Computed values

We ran r2SCAN+rVV10 on KTlZnBr₄ [#11] and found that its energy above hull is 3 meV/atom, its cohesive energy is 2.85 eV/atom, its density is 4.67 g/cm³ and its formation energy with spin-orbit coupling is -1.267 eV/atom.